First-principles data

Within transition-state theory on PBEsol with r2SCAN+rVV10's prefactor, an individual Ge atom on the (100) surface of Ir (remark: the same calculation in r2SCAN+rVV10 missed its lab check on barriers) is found to have a surface-diffusion hop rate per path, lowest-barrier direction, 25 °C of 0.00052 s⁻¹, a surface-diffusion hop rate per path, lowest-barrier direction, 100 °C of 0.82 s⁻¹, a surface-diffusion hop rate per path, lowest-barrier direction, 250 °C of 3600 s⁻¹ and a surface-diffusion hop rate per path, lowest-barrier direction, 400 °C of 380000 s⁻¹.

a single Mo atom adsorbed on Au(111) at a biaxial strain of −3% was studied in transition-state theory on r2SCAN+rVV10 (remark: not checked against measurements; the adatom is metastable, as it's lower once it enters or rearranges the surface; only a scale, as the barrier is under 3 kT), where its surface-diffusion hop rate per path, lowest-barrier direction, 25 °C equals 6e+11 s⁻¹, its surface-diffusion hop rate per path, lowest-barrier direction, 100 °C equals 7.4e+11 s⁻¹, its surface-diffusion hop rate per path, lowest-barrier direction, 250 °C equals 9.5e+11 s⁻¹ and its surface-diffusion hop rate per path, lowest-barrier direction, 400 °C equals 1.1e+12 s⁻¹.

Within transition-state theory on RPBE with r2SCAN+rVV10's prefactor, a single Ag adatom on W(110) under 3% of biaxial tension (remark: not checked against measurements) is found to have a surface-diffusion hop rate per path, lowest-barrier direction, 25 °C of 8.2e+08 s⁻¹, a surface-diffusion hop rate per path, lowest-barrier direction, 100 °C of 3e+09 s⁻¹ and a surface-diffusion hop rate per path, lowest-barrier direction, 250 °C of 1.3e+10 s⁻¹.

a single Ru atom adsorbed on Pt(111) at a biaxial strain of −1.5% was studied in transition-state theory on r2SCAN+rVV10 (remark: not checked against measurements), where its surface-diffusion hop rate per path, lowest-barrier direction, 25 °C equals 1e+09 s⁻¹, its surface-diffusion hop rate per path, lowest-barrier direction, 100 °C equals 5e+09 s⁻¹, its surface-diffusion hop rate per path, lowest-barrier direction, 250 °C equals 3e+10 s⁻¹ and its surface-diffusion hop rate per path, lowest-barrier direction, 400 °C equals 8e+10 s⁻¹.

Within transition-state theory on r2SCAN+rVV10, a single Au adatom on monolayer h-BN under 1.5% of biaxial tension (remark: this method missed its lab check on barriers) is found to have a surface-diffusion hop rate per path, lowest-barrier direction, 25 °C of 2.5e+10 s⁻¹ and a surface-diffusion hop rate per path, lowest-barrier direction, 100 °C of 5.6e+10 s⁻¹.

a single adsorbed Al atom on Al(111) surface-alloyed with Cr to 25% of the top layer was studied in transition-state theory on r2SCAN+rVV10 with PBEsol's prefactor (remark: not checked against measurements; the added element's arrangement is assumed), where its surface-diffusion hop rate per path, lowest-barrier direction, 25 °C equals 5.9e+09 s⁻¹ and its surface-diffusion hop rate per path, lowest-barrier direction, 100 °C equals 1.6e+10 s⁻¹.

one Ga adatom on H/Si(100)-(2×1) with H–Si–Si–H dimers was studied in transition-state theory on PBEsol with r2SCAN+rVV10's prefactor (remark: the same calculation in r2SCAN+rVV10 missed its lab check on barriers; only a scale, as the barrier is under 3 kT), where its surface-diffusion hop rate per path, lowest-barrier direction, 25 °C equals 6.7e+11 s⁻¹, its surface-diffusion hop rate per path, lowest-barrier direction, 100 °C equals 8.2e+11 s⁻¹, its surface-diffusion hop rate per path, lowest-barrier direction, 250 °C equals 1e+12 s⁻¹ and its surface-diffusion hop rate per path, lowest-barrier direction, 400 °C equals 1.2e+12 s⁻¹.

Within transition-state theory on RPBE, an isolated N adatom on clean Ta-terminated θ-TaN(0001) (remark: the same calculation in r2SCAN+rVV10 missed its lab check on barriers; the prefactor is assumed, and may be tenfold off) is found to have a surface-diffusion hop rate per path, lowest-barrier direction, 25 °C of 2700 s⁻¹, a surface-diffusion hop rate per path, lowest-barrier direction, 100 °C of 260000 s⁻¹, a surface-diffusion hop rate per path, lowest-barrier direction, 250 °C of 5e+07 s⁻¹ and a surface-diffusion hop rate per path, lowest-barrier direction, 400 °C of 1e+09 s⁻¹.

an individual Ag atom on the (211) surface of Mo was studied in transition-state theory on PBEsol with r2SCAN+rVV10's prefactor (remark: the same calculation in r2SCAN+rVV10 missed its lab check on barriers), where its surface-diffusion hop rate per path, lowest-barrier direction, 25 °C equals 3.1e+08 s⁻¹, its surface-diffusion hop rate per path, lowest-barrier direction, 100 °C equals 1.6e+09 s⁻¹, its surface-diffusion hop rate per path, lowest-barrier direction, 250 °C equals 1e+10 s⁻¹ and its surface-diffusion hop rate per path, lowest-barrier direction, 400 °C equals 3e+10 s⁻¹.

an individual Cl atom on the (111) surface of Pd was studied in transition-state theory on RPBE with PBEsol's prefactor (remark: the same calculation in r2SCAN+rVV10 missed its lab check on barriers; the slab's magnetism may be an artefact), where its surface-diffusion hop rate per path, lowest-barrier direction, 25 °C equals 2e+10 s⁻¹ and its surface-diffusion hop rate per path, lowest-barrier direction, 100 °C equals 5.6e+10 s⁻¹.

Within transition-state theory on rev-vdW-DF2 with r2SCAN+rVV10's prefactor, a single Ir adatom on bare α-quartz SiO2(0001), closed by siloxane bridges (remark: the same calculation in r2SCAN+rVV10 missed its lab check on barriers) is found to have a surface-diffusion hop rate per path, lowest-barrier direction, 25 °C of 1.1e-06 s⁻¹, a surface-diffusion hop rate per path, lowest-barrier direction, 100 °C of 0.0065 s⁻¹, a surface-diffusion hop rate per path, lowest-barrier direction, 250 °C of 130 s⁻¹ and a surface-diffusion hop rate per path, lowest-barrier direction, 400 °C of 32000 s⁻¹.

a single Co atom adsorbed on Ag(111) at a biaxial strain of −1.5% was studied in transition-state theory on r2SCAN+rVV10 (remark: not checked against measurements; only a scale, as the barrier is under 3 kT), where its surface-diffusion hop rate per path, lowest-barrier direction, 25 °C equals 2.8e+11 s⁻¹, its surface-diffusion hop rate per path, lowest-barrier direction, 100 °C equals 4.1e+11 s⁻¹, its surface-diffusion hop rate per path, lowest-barrier direction, 250 °C equals 6.6e+11 s⁻¹ and its surface-diffusion hop rate per path, lowest-barrier direction, 400 °C equals 8.5e+11 s⁻¹.

Within transition-state theory on r2SCAN+rVV10 with RPBE's prefactor, a single Ni adatom on two layers of pseudomorphic Ni on Co(0001) (remark: not checked against measurements; the added element's arrangement is assumed; only a scale, as the barrier is under 3 kT) is found to have a surface-diffusion hop rate per path, lowest-barrier direction, 250 °C of 1.8e+11 s⁻¹ and a surface-diffusion hop rate per path, lowest-barrier direction, 400 °C of 3.1e+11 s⁻¹.

a single Co adatom on Ru(10-10) was studied in transition-state theory on RPBE with PBEsol's prefactor (remark: the same calculation in r2SCAN+rVV10 missed its lab check on barriers; the slab's magnetism may be an artefact), where its surface-diffusion hop rate per path, lowest-barrier direction, 25 °C equals 4.9e+06 s⁻¹, its surface-diffusion hop rate per path, lowest-barrier direction, 100 °C equals 8.6e+07 s⁻¹, its surface-diffusion hop rate per path, lowest-barrier direction, 250 °C equals 2.3e+09 s⁻¹ and its surface-diffusion hop rate per path, lowest-barrier direction, 400 °C equals 1.4e+10 s⁻¹.